Calculated properties

When Fr2PbI2Cl2 in I4/mmm is calculated with r²SCAN+rVV10, the elastic stiffness C11 is 41.9 GPa, the elastic stiffness C12 is 10.0 GPa, the elastic stiffness C13 is 5.8 GPa, the elastic stiffness C33 is 31.4 GPa, the elastic stiffness C44 is 1.8 GPa and the elastic stiffness C66 is 8.7 GPa. When NiAu2F8 in C2 is calculated with r²SCAN+U+rVV10, the elastic stiffness C44 is 7.3 GPa, the elastic stiffness C55 is 5.8 GPa, the elastic stiffness C66 is 30.1 GPa, the elastic stiffness C15 is -1.7 GPa, the elastic stiffness C25 is -5.5 GPa and the elastic stiffness C35 is -0.2 GPa. We ran r²SCAN+rVV10 on C8H10F3N3O3 in P-1 and found that its elastic stiffness C24 is 2.7 GPa, its elastic stiffness C25 is -0.2 GPa, its elastic stiffness C26 is 6.2 GPa, its elastic stiffness C34 is 4.2 GPa, its elastic stiffness C35 is -3.2 GPa and its elastic stiffness C36 is 0.3 GPa. We ran r²SCAN on La2Au3 in Cmcm and found that its elastic stiffness C11 is 80.5 GPa, its elastic stiffness C12 is 44.9 GPa, its elastic stiffness C13 is 62.0 GPa, its elastic stiffness C22 is 114 GPa, its elastic stiffness C23 is 87.5 GPa and its elastic stiffness C33 is 110 GPa. We ran r²SCAN on LaAgAl3 in Cmcm and found that its elastic stiffness C11 is 115 GPa, its elastic stiffness C12 is 77.3 GPa, its elastic stiffness C13 is 62.2 GPa, its elastic stiffness C22 is 114 GPa, its elastic stiffness C23 is 47.4 GPa and its elastic stiffness C33 is 127 GPa. We ran r²SCAN+U+rVV10 on Cs3NiCl7 in P4/mbm (remark: elastically unstable) and found that its elastic stiffness C11 is 21.1 GPa, its elastic stiffness C12 is 25.0 GPa, its elastic stiffness C13 is 11.8 GPa, its elastic stiffness C33 is 37.8 GPa, its elastic stiffness C44 is 9.0 GPa and its elastic stiffness C66 is 15.6 GPa. We ran r²SCAN+rVV10 on In4BiTe2 in C2/m and found that its elastic stiffness C11 is 43.5 GPa, its elastic stiffness C12 is 25.8 GPa, its elastic stiffness C13 is 31.6 GPa, its elastic stiffness C22 is 59.0 GPa, its elastic stiffness C23 is 26.1 GPa and its elastic stiffness C33 is 40.9 GPa. We ran r²SCAN on Zr2RhIr in Cmcm and found that its elastic stiffness C11 is 250 GPa, its elastic stiffness C12 is 132 GPa, its elastic stiffness C13 is 169 GPa, its elastic stiffness C22 is 257 GPa, its elastic stiffness C23 is 153 GPa and its elastic stiffness C33 is 254 GPa. When CaZn3V4O12 in P-1 is calculated with r²SCAN+U, the elastic stiffness C44 is 109 GPa, the elastic stiffness C55 is 96.8 GPa, the elastic stiffness C66 is 122 GPa, the elastic stiffness C14 is -3.8 GPa, the elastic stiffness C15 is 4.4 GPa and the elastic stiffness C16 is -4.3 GPa. We ran r²SCAN on Sr2Ca(PO4)2 in R-3m and found that its elastic stiffness C11 is 167 GPa, its elastic stiffness C12 is 68.4 GPa, its elastic stiffness C13 is 56.7 GPa, its elastic stiffness C33 is 217 GPa, its elastic stiffness C44 is 44.3 GPa and its elastic stiffness C14 is -5.5 GPa. When NiTiO3 in P1 is calculated with r²SCAN+U, the elastic stiffness C44 is 90.1 GPa, the elastic stiffness C55 is 84.0 GPa, the elastic stiffness C66 is 94.1 GPa, the elastic stiffness C14 is -1.1 GPa, the elastic stiffness C15 is -4.5 GPa and the elastic stiffness C16 is -10.1 GPa. When PdSi4P4 in P1 is calculated with r²SCAN, the elastic stiffness C11 is 156 GPa, the elastic stiffness C12 is 56.5 GPa, the elastic stiffness C13 is 73.6 GPa, the elastic stiffness C22 is 211 GPa, the elastic stiffness C23 is 48.7 GPa and the elastic stiffness C33 is 158 GPa. When SrPdCuSi2 in I-4m2 is calculated with r²SCAN, the elastic stiffness C11 is 171 GPa, the elastic stiffness C12 is 49.5 GPa, the elastic stiffness C13 is 72.4 GPa, the elastic stiffness C33 is 154 GPa, the elastic stiffness C44 is 61.2 GPa and the elastic stiffness C66 is 41.7 GPa. When Li8SnO6 in R-3 is calculated with r²SCAN, the elastic stiffness C15 is 24.8 GPa. When CuC3NH4I in P-1 is calculated with r²SCAN+rVV10, the elastic stiffness C11 is 27.7 GPa, the elastic stiffness C12 is 10.8 GPa, the elastic stiffness C13 is 15.7 GPa, the elastic stiffness C22 is 31.2 GPa, the elastic stiffness C23 is 16.5 GPa and the elastic stiffness C33 is 47.9 GPa. When HfPdIn in P-62m is calculated with r²SCAN, the elastic stiffness C11 is 224 GPa, the elastic stiffness C12 is 103 GPa, the elastic stiffness C13 is 119 GPa, the elastic stiffness C33 is 155 GPa and the elastic stiffness C44 is 85.4 GPa.